Calculated properties

## La2Au2Ga in No. 127, (100) facet, thickness t = 15.7 Å
PET-MAD-S 1.6 (machine-learned potential) results
surface energy σ: 1.0 J/m^2

## Hf6PtSn in No. 200, Cu replacing Pt, 1/4 substitution
r2SCAN+SOC results
remark: doubtful: it includes the strain energy of another functional's geometry
energy of substitution: 2.6 eV